Computed values

Formula  Space group  Case  Functional  Result
orthorhombic Mg₁₄ZnMnO₁₆  Pmmm  for T = 600 K  r2SCAN+U  cutoff frequency for 50% of the phonon heat transport 70 cm^-1; cutoff frequency for 90% of the phonon heat transport 321 cm^-1
orthorhombic La₄O₄S₃  Amm2  -  r2SCAN meta-GGA  V/N 20.1 Å³ per atom
orthorhombic CaAl₂Se₄  Cccm  valence-band holes  r2SCAN with spin–orbit coupling  absolute Seebeck coefficient S(T = 600 K) at doping level N = 1e+18 cm⁻³ 684 μV K⁻¹; absolute Seebeck coefficient S(T = 600 K) at doping level N = 1e+19 cm⁻³ 486 μV K⁻¹; absolute Seebeck coefficient S(T = 600 K) at doping level N = 1e+20 cm⁻³ 291 μV K⁻¹; absolute Seebeck coefficient S(T = 600 K) at doping level N = 1e+21 cm⁻³ 117 μV K⁻¹
hexagonal Ba₃Ta₆Si₄O₂₆  P6̄2m  -  r2SCAN meta-GGA  lattice vibrational free energy at 50 K 75 meV per atom; lattice vibrational free energy at 100 K 74 meV per atom; lattice vibrational free energy at 200 K 64 meV per atom; lattice vibrational free energy at 298 K 47 meV per atom; lattice vibrational free energy at 600 K -39 meV per atom; lattice vibrational free energy at 1000 K -206 meV per atom
LaMg2Pd  Cmcm  -  r2SCAN meta-GGA  average linear thermal expansion coefficient at room temperature 14.6 ppm/K; αL (full QHA, 300 K) 15.6 ppm/K; electronic component αe of the coefficient of thermal expansion 0.1 ppm/K; Grüneisen parameter γ at room temperature 1.44; rate of pressure rise with temperature at constant volume at room temperature 2.4 MPa/K; zero-point volume expansion 0.48 % of volume
BiMgIrO6  P-31c  -  r2SCAN meta-GGA  maximum phonon wavenumber 679 cm^-1; phonon band center 355 cm^-1; Debye temperature from the mean phonon frequency 682 K; width of the largest phonon bandgap 52 cm^-1; zero-point energy correction 66.1 meV per atom; heat capacity per unit mass at constant volume and 298 K 0.330 J g⁻¹ K⁻¹
tetragonal MgPtTeO₆  P4₂nm  for T = 300 K  r2SCAN meta-GGA  a-axis lattice thermal conductivity 24 W/m·K; κph ∥ b 24 W/m·K; κ_lat (c axis) 34 W/m·K
tetragonal Sr₃Fe₂O₅Br₂  I4/mmm  -  r2SCAN+U+rVV10  one-dimensional rms displacement of Sr atoms at 0 K 0.042 Å; one-dimensional rms displacement of Fe atoms at 0 K 0.038 Å; one-dimensional rms displacement of O atoms at 0 K 0.061 Å; one-dimensional rms displacement of Br atoms at 0 K 0.046 Å